Q: What does r2SCAN+rVV10 give for Cu₂HgGeTeSe₃ (#8)?
A: The formation energy per atom is -0.2 eV atom⁻¹.

Task: estimate the r2SCAN+rVV10 result for SnBr2F2 (C2/c).
Answer: formation energy per atom -1.6 eV atom⁻¹

Q: What does r2SCAN give for Mg₆Ge₂Si (#71)?
A: The formation energy per atom is -0.3 eV atom⁻¹.

Task: estimate the r2SCAN+rVV10 result for Tl2CdBr2Cl2 (Ama2).
Answer: formation energy per atom -1.1 eV atom⁻¹